Simulation summary

1. HfPd₄Au₄ [I4/mmm]: PET-MAD-S 1.6 (machine-learned potential) lowest optical phonon at the zone centre (negative if imaginary) 57.66 cm⁻¹
2. Ca2Pt3InGa4 [P-4m2], neutral Pt vacancy (8-fold site), 30-atom cell, from the pure elements: HSE06 (remark: doubtful: it includes the strain energy of another functional's geometry) formation energy 2.01 eV
3. LiBaInCl₆ [P312]: r²SCAN+SOC (remark: doubtful) hole mass (harmonic mean over directions) 4.724 m_e
4. Cu2TeSe3 [Cc], (010) surface, 11.4 Å film: TM electron affinity 4.48 eV
5. MnNi₃ [P6₃/mmc], (0001) slab, t_film = 8.1 Å: rev-vdW-DF2 net magnetic moment 1.32 μB per atom
6. Cs₆K₄CuAgSb₄ [P2/m]: MS0 (remark: doubtful: it includes the strain energy of another functional's geometry) formation energy -0.43 eV per atom
7. MnGaGe [I4/mmm]: GGA-PBEsol elastic constant C13 79.32 GPa, elastic constant C33 260.5 GPa, elastic constant C44 83.96 GPa, largest spin moment on one atom 1.754 μB, Poisson's ratio (Hill average) 0.282, longitudinal speed of sound in a polycrystal 5.417 km/s [expt.: MnGaGe (Cu2Sb type, P4/nmm): ordered moment = 1.66 μB (for Mn, M(I) site)]
8. CuNb₂Se₆, Sb at the Se position (site 2 of 3) in a sheet, substituted fraction x = 1/18: r²SCAN (remark: doubtful) work function 5.29 eV